Simulation summary

compound	system	method	remark	result
Si4O5N2/Si(001)	Si dangling bond (backed by three Si, a centre of the Pb family) near the interface, 0.9 Å into the Si from interface 1, total charge +1, reaction: Si-H + H on an anion → bare Si + H2	DFT-HSE06	one path at one site in one model; the H2 is bound to the site; this method missed its lab check	energy of the initial state relative to the neutral dangling bond alone, H2 in the gas and a hole at the valence edge of Si -0.60 eV; energy of the transition state relative to the neutral dangling bond alone, H2 in the gas and a hole at the valence edge of Si 0.49 eV; energy of the final state relative to the neutral dangling bond alone, H2 in the gas and a hole at the valence edge of Si 0.23 eV
Si dangling bond (backed by two Si and one O) near the interface of SiO2 on Si(001) (model 3)	0.7 Å into the Si from interface 2, total charge +1, reaction: Si-H + H on an anion → bare Si + H2	DFT-r2SCAN	one path at one site in one model; the H2 is bound to the site; the same calculation in HSE06 missed its lab check	energy of the initial state relative to the neutral dangling bond alone, H2 in the gas and a hole at the valence edge of Si 0.09 eV; energy of the transition state relative to the neutral dangling bond alone, H2 in the gas and a hole at the valence edge of Si 0.24 eV; energy of the final state relative to the neutral dangling bond alone, H2 in the gas and a hole at the valence edge of Si 0.18 eV
Si2N2O/Si(001)	Si dangling bond (backed by three Si, a centre of the Pb family) near the interface, 0.8 Å into the Si from interface 1, total charge +1, reaction: among the atoms of Si-H + H in a bond of the channel, a step that breaks Si-H and forms Si-Si and H-H	DFT-HSE06	one path at one site in one model; the H2 is bound to the site; this method missed its lab check	energy of the initial state relative to the neutral dangling bond alone, H2 in the gas and a hole at the valence edge of Si -0.45 eV; energy of the final state relative to the neutral dangling bond alone, H2 in the gas and a hole at the valence edge of Si 0.12 eV